## orthorhombic ZrScRu [Pmmm]
DFT (PBEsol) results
ΔHf: -0.4 eV/atom

## tetragonal FeCu2Ga [P4/mmm]
DFT-LDA results
ΔHf: -0.1 eV/atom

## HfZr2Co9 [R-3m]
DFT (PBEsol) results
ΔHf: -0.3 eV/atom

## orthorhombic Ba3PSb [Pmmn]
DFT (PBEsol) results
ΔHf: -1.1 eV/atom

## tetragonal HfFePtSi2 [I-4m2]
WC results
ΔHf: -0.7 eV/atom

## trigonal TlNiRhCl6 [P-31m]
rev-vdW-DF2 results
ΔHf: -0.8 eV/atom

## tetragonal CuAgB2S4 [I-4]
TM results
remark: doubtful: it includes the strain energy of another functional's geometry
ΔHf: -0.3 eV/atom

## orthorhombic ZrTiVN4 [Cmc2_1]
WC results
remark: doubtful: it includes the strain energy of another functional's geometry
ΔHf: -1.7 eV/atom